Ba2BiI (R-3m)
functional: r2SCAN+rVV10
formation energy: -1.58 eV per atom

TaNi5IrSi (P4/mmm)
functional: r2SCAN meta-GGA
density: 12.24 g/cm³
energy above competing phases: 48 meV/atom
cohesive energy: 5.80 eV/atom
states at Fermi level: 0.47 per eV per atom